crystal & symmetry & system & theory & remark & ΔE$_{sub}$ [eV] \\
\hline
SrAl4O7 & C2/c & Zr substituting for Al (site 1 of 2), 1 in 8 & hybrid DFT (HSE06) & - & 1.34 \\
Sn2SiGe3 & P1 & P substituting for Ge (site 3 of 6), 1 in 12 & DFT (LDA) & doubtful: it includes the strain energy of another functional's geometry & 0.12 \\
Sc$_3$Ni$_7$P$_4$ & No. 12 & Cu$_{Ni}$ (site 2 of 4), substituted fraction x = 1/14 & DFT (LDA) & doubtful: it includes the strain energy of another functional's geometry & 0.65 \\
Mg2Mo3O8 & P63mc & Ge substituting for O (next to 2 Mg and 2 Mo), 1 in 16 & hybrid DFT (HSE06) & doubtful: the cell's symmetry or starting geometry may have kept it from a lower structure & 6.26 \\